- antiparallel bilayer SnS₂ with AbC AcB stacking, anion sites in capitals, lowest plane first, at a biaxial strain of +4%: r²SCAN+rVV10 (remark: not checked against measurements) vertical distance between the nearest atomic planes of adjacent layers 2.973 Å, electrostatic potential difference (vacuum above minus vacuum below) 17.2 mV, interlayer shear mode of rigid layers 21.0 cm-1, LB mode frequency (rigid-layer approximation) 32.4 cm-1, average electrostatic potential at the top-layer atoms relative to the bottom-layer atoms 16.8 mV, Δne transferred from the lower to the upper layer -0.68 ×10¹² cm⁻²